With HSE06, we obtain for SrLi2SiTe4 in I-42m (remark: without LO-TO splitting) a top zone-centre optical mode of 365 1/cm.

With DD-RSH-CAM+SOC, we obtain for NaBiHf2O6 in Imm2 a calculated electronic band gap of 4.50 eV.

With PBEsol, we obtain for Ba3SnO4 in I4/mmm a C33 of 93.48 GPa, a C44 of 14.91 GPa, a Voigt-Reuss-Hill Poisson ratio ν_VRH of 0.310, a polycrystalline longitudinal sound velocity of 4.162 km s⁻¹, a polycrystalline transverse sound velocity of 2.184 km s⁻¹ and a ΘD (elastic) of 271.3 K.

Calculations on Ba2OsBiO6 in R-3 (+0.75% uniaxial strain along [1-100]) with HSE06 (remark: not the ground state) yield a length of lattice vector c of 14.60 Å, a density of 8.362 g/cc, an average nearest-neighbor distance of 2.155 Å, a d_min(Ba–first shell) of 2.741 Å, a distance from Ba to its farthest first-shell neighbor of 3.166 Å and a mean transverse normal strain of -0.301 %.

With MACE-MPA-0+D3(BJ) (machine-learned potential), we obtain for LiSr2AgO4 in P4/mmm (uniaxial [001] strain of +3%, laterally clamped) (remark: without LO-TO splitting) a top zone-centre optical mode of 548 1/cm.

Calculations on Mg2Cd3Se5 in I-4m2 ((001) biaxial strain, ε∥ = +1%, ε⊥ = 0) with PBEsol (remark: doubtful) yield a static dielectric constant of 9.5.

With PBEsol, we obtain for RbK2H2F in I4/mmm (+1.5% biaxial strain in the (001) plane) a lowest optical phonon frequency at Γ (imaginary shown as negative) of 61.46 1/cm, a direction-averaged optical dielectric constant of 2.580, a mean long-wavelength refractive index of 1.606 and a double refraction (ne − no) of 0.001.

With DD-r2SCANH, we obtain for Rb2YGaBr6 in R-3 (in the unit cell of Rb2ScGaBr6) a calculated minimum vertical band gap of 4.968 eV.